Task: estimate the r²SCAN+rVV10 result for one adsorbed Rh atom on an Pt(100) substrate (remark: functionals disagree on its spin).
Answer: shortest distance to an Pt atom at the most stable adsorption site 2.56 Å, adatom height at the lowest-energy site, relative to the outermost atom of the clean surface 1.61 Å, Bader charge at the lowest-energy site 0.26 e and absolute Hirshfeld spin moment of the adatom at its most stable site 1.23 μ_B